Relaxed structures from a DFT study of interstitial Be at the Sb core of the 30° Shockley partial in GaSb (F-43m)

They can include metastable forms and reference structures, such as a clean host or a free molecule. Learned potentials proposed many of the starting structures, and made any amorphous part.

The defect in the dipole's cell (BeGa288Sb288, charge +1), relaxed in r2SCAN:
577
Lattice="23.1983 -21.2788 1.0439 21.9976 21.2788 -0.9209 0 0 17.3492" pbc="T T T"
Sb 13.518 10.18 -0.389
Ga 16.043 11.053 -0.251
Ga 31.079 11.077 -0.313
Sb 18.603 6.636 -0.199
Sb 26.131 6.626 -0.166
Ga 21.114 7.511 -0.165
Ga 28.627 7.508 -0.223
Sb 21.087 10.169 -0.179
Sb 28.595 10.162 -0.229
Ga 23.594 11.048 -0.174
Sb 16.069 13.717 -0.22
Ga 26.103 14.589 -0.169
Sb 23.709 3.086 -0.079
Ga 18.668 3.98 -0.126
Ga 26.203 3.972 -0.106
Sb 23.599 13.708 -0.137
Ga 18.592 14.594 -0.147
Sb 18.658 17.253 -0.056
Sb 26.132 17.251 -0.086
Ga 16.383 0.442 0.048
Ga 21.179 18.151 -0.029
Be 9.516 -0.667 0.062
Sb 13.92 -0.476 0.135
Ga 23.831 0.433 0.052
Ga 14.022 -3.13 0.293
Ga 29.067 -3.097 0.264
Sb 31.694 -7.504 0.433
Sb 34.227 -3.88 0.433
Ga 11.587 -6.729 0.486
Ga 34.211 -6.566 0.535
Sb 11.574 -4.096 0.508
Sb 9.079 -7.566 0.643
Ga 6.64 -3.166 0.782
Ga 36.772 -3.039 0.929
Sb 6.85 -0.475 0.971
Ga 4.333 0.47 0.982
Sb 44.584 -0.461 1.188
Ga 42.111 0.448 1.254
Sb 4.589 3.117 1.296
Sb 36.934 -0.395 1.413
Ga 7.132 3.99 1.388
Sb 7.189 6.652 1.48
Ga 37.317 4.054 1.624
Sb 37.357 6.692 1.662
Ga 9.726 7.5 1.691
Sb 12.351 3.035 1.848
Sb 34.833 3.218 1.827
Ga 32.362 7.568 1.798
Sb 32.341 10.208 1.826
Ga 12.258 11.097 1.753
Sb 14.808 6.632 1.863
Sb 29.888 6.637 1.936
Sb 17.311 10.175 1.932
Ga 27.339 11.033 1.949
Ga 14.86 3.97 1.951
Ga 29.95 3.98 2.005
Sb 22.372 6.624 2.013
Ga 17.327 7.514 1.954
Ga 24.874 7.501 2.003
Sb 24.84 10.156 1.992
Ga 19.826 11.053 1.986
Sb 19.843 13.713 2.025
Sb 27.328 13.685 1.987
Ga 22.354 14.598 2.042
Sb 32.521 -0.438 2.129
Sb 19.939 3.091 2.065
Sb 27.465 3.088 2.065
Ga 22.442 3.969 2.076
Sb 22.41 17.258 2.132
Ga 24.919 18.157 2.112
Sb 25.133 -0.454 2.209
Ga 20.077 0.439 2.23
Ga 27.625 0.434 2.167
Ga 22.766 -17.265 2.348
Sb 10.288 -0.664 2.294
Sb 17.584 -0.447 2.266
Ga 12.677 0.42 2.288
Sb 20.263 -18.166 2.384
Sb 22.835 -14.61 2.432
Ga 25.345 -13.722 2.444
Ga 22.833 -6.641 2.44
Sb 22.772 -3.986 2.368
Ga 17.743 -3.1 2.389
Ga 25.275 -3.106 2.374
Ga 17.85 -13.707 2.496
Sb 17.855 -11.057 2.521
Sb 25.371 -11.065 2.474
Ga 20.353 -10.175 2.474
Ga 27.887 -10.186 2.521
Sb 20.331 -7.522 2.455
Sb 27.88 -7.527 2.493
Ga 15.309 -6.653 2.531
Sb 15.259 -3.999 2.473
Sb 30.354 -3.981 2.476
Ga 32.863 -3.055 2.529
Ga 12.842 -10.195 2.649
Ga 30.395 -6.641 2.575
Sb 32.945 -11.099 2.685
Sb 12.819 -7.546 2.668
Sb 35.477 -7.502 2.739
Ga 10.328 -3.262 2.711
Ga 34.808 0.705 2.663
Ga 7.822 -6.726 2.839
Sb 7.837 -4.085 2.922
Ga 38.009 -6.655 2.981
Sb 38.064 -3.993 3.071
Ga 40.612 -3.129 3.164
Sb 3.121 -0.452 3.175
Ga 8.091 0.472 3.219
Ga 0.624 0.453 3.258
Sb 40.883 -0.475 3.404
Ga 38.417 0.391 3.513
Sb 8.419 3.098 3.569
Sb 38.54 3.082 3.735
Ga 36.11 7.569 3.842
Ga 10.997 3.89 3.938
Sb 10.995 6.579 3.898
Ga 33.628 4.172 3.986
Sb 33.591 6.779 3.98
Ga 13.516 7.502 4.006
Sb 13.517 10.181 3.95
Ga 31.094 11.05 4.025
Sb 18.597 6.629 4.14
Ga 28.635 7.515 4.111
Sb 28.598 10.166 4.108
Ga 16.04 11.06 4.089
Sb 16.06 13.728 4.121
Sb 16.15 3.085 4.161
Sb 31.211 3.091 4.157
Ga 18.663 3.972 4.214
Ga 26.205 3.968 4.228
Sb 26.14 6.623 4.168
Ga 21.108 7.506 4.173
Sb 21.084 10.164 4.157
Ga 23.591 11.046 4.163
Sb 23.599 13.705 4.201
Ga 18.584 14.597 4.196
Ga 26.102 14.589 4.173
Ga 31.279 0.409 4.308
Sb 23.713 3.086 4.254
Sb 26.146 17.249 4.257
Sb 18.642 17.257 4.294
Ga 21.162 18.155 4.313
Sb 28.81 -0.456 4.388
Sb 21.384 -0.45 4.385
Ga 16.301 0.439 4.428
Ga 23.873 0.434 4.367
Sb 24.007 -18.162 4.507
Ga 26.529 -17.268 4.523
Ga 21.507 -3.102 4.525
Sb 13.804 -0.474 4.546
Ga 19.021 -17.272 4.569
Sb 19.086 -14.614 4.645
Sb 26.602 -14.609 4.61
Ga 21.585 -13.724 4.608
Sb 21.603 -11.066 4.639
Ga 24.109 -10.182 4.638
Sb 24.092 -7.527 4.617
Ga 26.603 -6.651 4.646
Ga 19.075 -6.642 4.622
Sb 19.015 -3.989 4.554
Sb 26.546 -3.995 4.565
Ga 29.053 -3.101 4.607
Ga 29.124 -13.725 4.683
Sb 29.159 -11.06 4.704
Ga 16.604 -10.179 4.698
Sb 16.58 -7.53 4.683
Ga 14.011 -3.124 4.651
Sb 14.114 -11.073 4.785
Ga 31.685 -10.18 4.826
Sb 31.699 -7.503 4.769
Sb 34.245 -3.882 4.767
Ga 11.56 -6.676 4.862
Ga 34.219 -6.567 4.868
Sb 11.54 -4.019 4.91
Sb 9.077 -7.583 4.987
Ga 6.652 -3.149 5.13
Ga 36.813 -3.083 5.244
Ga 34.892 0.7 5.176
Sb 6.829 -0.482 5.327
Ga 4.361 0.464 5.369
Sb 44.537 -0.455 5.533
Ga 42.05 0.447 5.624
Sb 4.587 3.118 5.642
Sb 37.174 -0.465 5.694
Ga 7.127 4.004 5.721
Sb 7.186 6.661 5.818
Ga 37.343 4.06 5.913
Sb 37.365 6.697 5.986
Ga 9.723 7.504 6.027
Sb 34.873 3.197 6.076
Ga 12.256 11.099 6.091
Sb 12.319 3.021 6.194
Sb 14.797 6.616 6.205
Ga 32.355 7.571 6.185
Sb 32.342 10.207 6.189
Ga 14.845 3.948 6.293
Ga 29.941 3.982 6.304
Sb 22.376 6.625 6.347
Sb 29.881 6.637 6.275
Ga 17.318 7.504 6.292
Ga 24.878 7.501 6.336
Sb 17.306 10.166 6.266
Sb 24.84 10.155 6.327
Ga 19.823 11.043 6.322
Ga 27.339 11.03 6.289
Sb 27.325 13.681 6.329
Sb 32.744 -0.381 6.412
Sb 19.949 3.091 6.399
Sb 27.458 3.087 6.404
Ga 22.449 3.97 6.412
Sb 19.84 13.703 6.358
Ga 22.35 14.592 6.377
Ga 24.907 18.155 6.441
Ga 20.129 0.441 6.536
Ga 27.577 0.433 6.546
Sb 22.403 17.25 6.463
Sb 17.652 -0.457 6.557
Sb 25.1 -0.458 6.568
Sb 20.251 -18.166 6.724
Ga 22.758 -17.265 6.688
Sb 22.769 -3.989 6.707
Ga 17.763 -3.11 6.719
Ga 25.27 -3.109 6.712
Sb 22.831 -14.609 6.769
Ga 17.856 -13.705 6.825
Ga 25.342 -13.719 6.778
Sb 25.373 -11.06 6.809
Ga 20.355 -10.175 6.811
Sb 20.33 -7.523 6.793
Sb 27.889 -7.517 6.83
Ga 22.831 -6.643 6.778
Sb 15.283 -4.015 6.801
Sb 30.377 -3.958 6.807
Ga 12.56 0.411 6.759
Sb 17.857 -11.056 6.857
Ga 27.889 -10.179 6.861
Ga 15.326 -6.668 6.861
Ga 30.408 -6.624 6.908
Ga 32.892 -3.016 6.851
Sb 32.944 -11.096 7.023
Ga 12.855 -10.237 6.968
Sb 12.849 -7.601 6.968
Sb 35.472 -7.5 7.08
Ga 7.82 -6.73 7.178
Ga 10.306 -3.26 7.162
Ga 38.001 -6.651 7.331
Sb 7.818 -4.09 7.277
Sb 38.043 -3.987 7.437
Ga 40.584 -3.114 7.512
Sb 3.066 -0.452 7.498
Ga 0.602 0.461 7.575
Ga 7.934 0.48 7.558
Sb 10.287 -0.67 7.786
Sb 40.766 -0.45 7.783
Ga 38.277 0.484 7.94
Sb 8.39 3.095 7.902
Sb 38.508 3.144 8.084
Sb 10.985 6.582 8.237
Ga 36.115 7.548 8.18
Ga 10.978 3.896 8.279
Ga 33.642 4.004 8.299
Sb 33.627 6.66 8.306
Ga 13.509 7.501 8.343
Sb 13.515 10.179 8.286
Sb 28.593 10.154 8.447
Ga 16.04 11.051 8.424
Ga 31.077 11.063 8.365
Sb 16.172 3.085 8.494
Sb 31.176 3.117 8.484
Ga 18.675 3.981 8.547
Sb 18.605 6.636 8.475
Sb 26.131 6.623 8.508
Ga 21.115 7.51 8.509
Ga 28.626 7.502 8.452
Sb 21.085 10.167 8.495
Ga 23.591 11.045 8.501
Sb 16.066 13.716 8.454
Sb 23.591 13.703 8.539
Ga 18.587 14.593 8.527
Ga 26.091 14.587 8.509
Ga 31.403 0.474 8.555
Sb 23.712 3.084 8.593
Ga 26.205 3.97 8.567
Sb 26.117 17.244 8.593
Sb 18.648 17.252 8.617
Ga 21.165 18.152 8.644
Sb 21.36 -0.452 8.735
Sb 28.91 -0.448 8.688
Ga 16.46 0.446 8.725
Ga 23.844 0.431 8.72
Sb 24.003 -18.158 8.844
Sb 14.016 -0.487 8.815
Ga 19.014 -17.266 8.911
Ga 26.523 -17.255 8.856
Sb 26.598 -14.6 8.947
Ga 21.581 -13.721 8.945
Sb 19.015 -3.994 8.896
Sb 26.555 -3.985 8.9
Ga 21.506 -3.105 8.864
Ga 29.066 -3.097 8.938
Sb 19.079 -14.609 8.984
Ga 29.123 -13.726 9.024
Sb 21.604 -11.064 8.976
Sb 29.157 -11.061 9.044
Ga 16.6 -10.192 9.037
Ga 24.11 -10.18 8.974
Sb 16.578 -7.54 9.025
Sb 24.098 -7.522 8.953
Ga 19.071 -6.648 8.963
Ga 26.608 -6.643 8.981
Ga 14.041 -3.15 8.977
Sb 14.108 -11.087 9.129
Sb 31.693 -7.501 9.109
Sb 34.227 -3.877 9.108
Ga 31.682 -10.178 9.164
Ga 11.612 -6.831 9.175
Ga 34.211 -6.563 9.209
Sb 11.63 -4.217 9.198
Sb 9.08 -7.583 9.322
Ga 6.606 -3.13 9.461
Ga 36.773 -3.037 9.602
Sb 6.638 -0.454 9.65
Ga 4.203 0.487 9.72
Sb 44.554 -0.458 9.851
Ga 42.089 0.451 9.921
Sb 4.562 3.126 9.983
Sb 36.94 -0.392 10.084
Ga 7.122 3.987 10.065
Sb 7.18 6.65 10.161
Ga 37.318 4.053 10.299
Sb 37.357 6.691 10.339
Ga 9.717 7.502 10.368
Ga 12.256 11.097 10.427
Sb 12.364 3.043 10.506
Sb 34.833 3.217 10.502
Sb 14.813 6.634 10.536
Ga 32.362 7.559 10.474
Sb 32.345 10.196 10.501
Ga 14.873 3.974 10.623
Sb 29.888 6.631 10.611
Ga 17.33 7.516 10.629
Sb 17.31 10.176 10.606
Ga 27.342 11.035 10.623
Sb 10.369 -0.681 10.732
Sb 19.949 3.092 10.737
Sb 27.464 3.086 10.74
Ga 22.449 3.972 10.749
Ga 29.949 3.976 10.68
Sb 22.377 6.626 10.686
Ga 24.877 7.504 10.677
Sb 24.843 10.158 10.665
Ga 19.825 11.051 10.661
Sb 19.835 13.71 10.699
Sb 27.333 13.687 10.657
Ga 22.344 14.593 10.716
Sb 32.522 -0.437 10.805
Ga 27.624 0.432 10.843
Sb 22.389 17.251 10.806
Ga 24.891 18.153 10.779
Sb 17.651 -0.454 10.931
Sb 25.131 -0.454 10.887
Ga 12.747 0.435 10.934
Ga 20.125 0.443 10.9
Ga 22.755 -17.26 11.021
Sb 22.773 -3.987 11.045
Ga 25.276 -3.107 11.049
Sb 20.254 -18.164 11.057
Sb 22.829 -14.605 11.106
Ga 25.338 -13.717 11.116
Sb 25.368 -11.06 11.148
Ga 20.354 -10.177 11.149
Sb 20.333 -7.524 11.132
Ga 22.834 -6.642 11.115
Sb 15.288 -4.016 11.146
Ga 17.767 -3.109 11.062
Ga 17.85 -13.71 11.171
Sb 17.856 -11.06 11.198
Ga 27.883 -10.181 11.198
Sb 27.877 -7.523 11.169
Ga 15.327 -6.67 11.203
Sb 30.353 -3.979 11.152
Ga 32.863 -3.055 11.204
Ga 12.86 -10.248 11.326
Sb 12.857 -7.614 11.344
Ga 30.394 -6.639 11.251
Ga 10.349 -3.277 11.314
Ga 34.811 0.704 11.338
Sb 32.941 -11.097 11.36
Sb 35.476 -7.502 11.413
Ga 7.828 -6.711 11.508
Sb 7.844 -4.066 11.575
Ga 38.007 -6.655 11.656
Sb 38.062 -3.993 11.746
Ga 8.096 0.445 11.713
Ga 40.608 -3.128 11.84
Sb 2.989 -0.455 11.862
Ga 0.53 0.463 11.946
Sb 40.883 -0.474 12.083
Ga 38.416 0.391 12.191
Sb 8.441 3.064 12.217
Sb 38.538 3.082 12.413
Ga 36.113 7.562 12.527
Ga 11.012 3.887 12.602
Sb 10.997 6.576 12.566
Sb 13.517 10.182 12.623
Ga 33.628 4.17 12.662
Sb 33.592 6.777 12.657
Ga 13.518 7.503 12.677
Ga 31.094 11.049 12.694
Sb 16.166 3.091 12.83
Sb 31.21 3.09 12.833
Sb 18.604 6.634 12.813
Sb 26.141 6.624 12.843
Ga 21.113 7.51 12.847
Ga 28.635 7.514 12.785
Sb 21.087 10.167 12.831
Sb 28.599 10.165 12.781
Ga 23.593 11.047 12.837
Ga 16.04 11.061 12.763
Sb 16.059 13.728 12.796
Ga 26.101 14.589 12.839
Sb 23.713 3.087 12.93
Ga 18.673 3.979 12.885
Ga 26.205 3.968 12.904
Sb 23.598 13.706 12.872
Ga 18.582 14.596 12.872
Sb 26.14 17.249 12.915
Ga 23.876 0.435 13.049
Ga 31.279 0.409 12.984
Sb 18.637 17.256 12.971
Ga 21.155 18.153 12.991
Sb 28.808 -0.456 13.066
Sb 21.389 -0.449 13.074
Ga 16.368 0.445 13.065
Sb 23.986 -18.157 13.183
Ga 19.018 -17.271 13.247
Ga 26.508 -17.251 13.194
Sb 19.02 -3.99 13.236
Sb 26.545 -3.993 13.242
Ga 21.512 -3.102 13.203
Sb 13.895 -0.468 13.163
Sb 19.084 -14.613 13.323
Sb 26.591 -14.597 13.287
Ga 21.582 -13.722 13.285
Sb 21.601 -11.065 13.317
Ga 24.107 -10.181 13.315
Sb 24.091 -7.525 13.295
Ga 19.078 -6.644 13.302
Ga 26.601 -6.648 13.323
Ga 14.027 -3.125 13.303
Ga 29.052 -3.101 13.284
Ga 29.116 -13.72 13.356
Sb 29.156 -11.057 13.379
Ga 16.607 -10.182 13.377
Sb 16.585 -7.533 13.366
Sb 31.698 -7.502 13.444
Sb 34.245 -3.882 13.442
Sb 14.119 -11.083 13.479
Ga 31.683 -10.179 13.502
Ga 11.582 -6.716 13.499
Ga 34.218 -6.567 13.543
Sb 11.567 -4.068 13.51
Sb 9.084 -7.583 13.649
Ga 6.644 -3.146 13.781
Ga 36.813 -3.083 13.921
Sb 6.757 -0.462 13.863
Ga 34.895 0.699 13.852
Ga 4.295 0.474 13.986
Sb 44.51 -0.457 14.237
Ga 42.03 0.448 14.317
Sb 4.575 3.119 14.302
Sb 37.177 -0.466 14.373
Ga 7.126 3.987 14.358
Sb 7.188 6.651 14.48
Ga 37.343 4.06 14.594
Sb 37.365 6.696 14.672
Ga 9.726 7.496 14.697
Sb 12.355 3.034 14.849
Sb 34.874 3.197 14.753
Ga 12.256 11.097 14.765
Sb 14.809 6.63 14.875
Ga 32.355 7.576 14.859
Sb 17.311 10.174 14.941
Sb 32.341 10.213 14.862
Ga 14.865 3.967 14.963
Ga 29.94 3.984 14.979
Sb 22.377 6.626 15.022
Sb 29.882 6.64 14.95
Ga 17.327 7.513 14.965
Ga 24.878 7.502 15.011
Sb 24.842 10.157 15.001
Ga 19.828 11.048 14.997
Ga 27.341 11.032 14.961
Sb 19.845 13.707 15.033
Sb 27.328 13.684 14.995
Sb 10.218 -0.636 15.081
Sb 32.745 -0.381 15.087
Sb 19.947 3.093 15.076
Sb 27.458 3.088 15.08
Ga 22.448 3.971 15.088
Ga 22.355 14.594 15.05
Sb 22.41 17.252 15.135
Ga 24.918 18.15 15.106
Sb 17.634 -0.45 15.244
Ga 20.117 0.442 15.221
Ga 27.576 0.434 15.224
Sb 25.097 -0.456 15.251
Ga 12.628 0.419 15.33
Sb 20.245 -18.166 15.403
Ga 22.752 -17.262 15.367
Sb 22.828 -14.607 15.448
Sb 22.767 -3.987 15.388
Ga 17.756 -3.103 15.394
Ga 25.269 -3.108 15.391
Ga 17.856 -13.704 15.505
Ga 25.338 -13.716 15.458
Sb 17.857 -11.055 15.538
Sb 25.371 -11.058 15.487
Ga 20.354 -10.174 15.49
Ga 27.889 -10.177 15.537
Sb 20.328 -7.521 15.475
Sb 27.889 -7.516 15.506
Ga 15.321 -6.659 15.535
Ga 22.83 -6.641 15.457
Sb 15.274 -4.005 15.473
Sb 30.377 -3.958 15.483
Ga 32.891 -3.017 15.527
Ga 30.408 -6.624 15.584
Sb 32.944 -11.101 15.696
Ga 12.851 -10.217 15.651
Sb 12.838 -7.576 15.652
Ga 10.305 -3.227 15.72
Sb 35.471 -7.502 15.755
Ga 7.824 -6.73 15.839
Sb 7.823 -4.086 15.92
Ga 38.001 -6.652 16.007
Ga 7.935 0.561 16.026
Sb 38.043 -3.988 16.114
Ga 40.585 -3.116 16.192
Sb 3.095 -0.458 16.16
Ga 0.622 0.458 16.26
Sb 40.763 -0.453 16.476
Ga 38.275 0.482 16.624
Sb 8.414 3.128 16.556
Sb 38.51 3.141 16.763
Ga 11.018 3.889 16.946
Sb 10.992 6.578 16.907
Ga 36.111 7.563 16.86
Ga 33.642 4.008 16.974
Sb 33.626 6.665 16.981
Ga 13.515 7.502 17.015
Ga 31.405 0.476 17.229
Sb 16.163 3.089 17.17
Sb 31.176 3.119 17.159
Sb 21.342 -0.449 17.422
Sb 28.912 -0.447 17.363
Sb 24.01 -18.159 17.516
Ga 26.53 -17.259 17.526
Ga 21.497 -3.102 17.542
Ga 19.016 -17.267 17.591
Sb 26.602 -14.603 17.622
Ga 21.581 -13.722 17.625
Sb 24.099 -7.523 17.63
Ga 19.063 -6.641 17.641
Sb 19.002 -3.986 17.575
Sb 26.556 -3.985 17.576
Sb 19.08 -14.61 17.663
Ga 29.128 -13.733 17.69
Sb 21.605 -11.064 17.653
Sb 29.16 -11.067 17.715
Ga 16.595 -10.182 17.715
Ga 24.111 -10.179 17.653
Sb 16.567 -7.529 17.705
Ga 26.609 -6.643 17.657
Sb 14.099 -11.067 17.813
Ga 31.684 -10.182 17.837
